Computed values

Ag3ZnIn3 [P63/mmc], (0001) surface, 11.1 Å film by HSE06 (remark: doubtful: it includes the strain energy of another functional's geometry) => surface energy per unit area 0.69 J m-2
GaAu$_2$Y$_3$(110) surface [P4/mmm, tetragonal], 7.5 Å film by HISS (remark: doubtful: it includes the strain energy of another functional's geometry) => surface energy per unit area 1.13 J m-2
Cs2RuCl6 [Fm-3m], (110) surface, 7.2 Å film by PBEsol => surface energy per unit area 0.11 J m-2
Ta3W2Mo [P2/m], (100) surface, 8.4 Å film by vdW-DF3-opt2 (remark: doubtful: it includes the strain energy of another functional's geometry) => surface energy per unit area 3.48 J m-2
BiAgSr(11$\bar{2}$0) surface [R$\bar{3}$m, rhombohedral], 5.0 Å film by PBEsol => surface energy per unit area 0.62 J m-2
RhRu$_5$(10$\bar{1}$0) surface [R32, rhombohedral], 8.1 Å film by r2SCAN+D3(BJ) (remark: doubtful: it includes the strain energy of another functional's geometry) => surface energy per unit area 4.00 J m-2
CaCs$_2$I$_4$(100) surface [I4/mmm, tetragonal], 15.1 Å film by SevenNet-0 (machine-learned potential) => surface energy per unit area 0.06 J m-2
hafnium diantimonide(101) surface [I4/mcm, tetragonal], 4.5 Å film by r2SCAN => surface energy per unit area 0.92 J m-2
Sn$_2$Pb$_3$SeTe$_4$(100) surface [I4/mmm, tetragonal], 6.7 Å film by r2SCAN+SOC (remark: doubtful: it includes the strain energy of another functional's geometry) => surface energy per unit area 0.43 J m-2
Zr3RuRh2 [P-3m1], (10-10) surface, 8.0 Å film by r2SCAN+rVV10+SOC (remark: doubtful: it includes the strain energy of another functional's geometry) => surface energy per unit area 2.08 J m-2
Ti2TaBi [P4/mmm], (110) surface, 12.3 Å film by SCAN+rVV10 (remark: doubtful: it includes the strain energy of another functional's geometry) => surface energy per unit area 1.56 J m-2
BaSr2Pd2 [Cmc21], (100) surface, 8.9 Å film by vdW-DF3-opt2 (remark: doubtful: it includes the strain energy of another functional's geometry) => surface energy per unit area 0.67 J m-2
AlNbTiN(11$\bar{2}$0) surface [P$\bar{6}$m2, hexagonal], 7.5 Å film by r2SCAN => surface energy per unit area 2.34 J m-2
CsI2Br [Pnma], (001) surface, 14.5 Å film by TM (remark: doubtful: it includes the strain energy of another functional's geometry) => surface energy per unit area 0.13 J m-2
Sc$_2$S(10$\bar{1}$0) surface [P6$_3$/mmc, hexagonal], 14.8 Å film by HSE06 (remark: doubtful: it includes the strain energy of another functional's geometry) => surface energy per unit area 1.26 J m-2
Cd$_4$NaAs$_3$(11$\bar{2}$0) surface [R$\bar{3}$m, rhombohedral], 8.9 Å film by PBEsol => surface energy per unit area 0.50 J m-2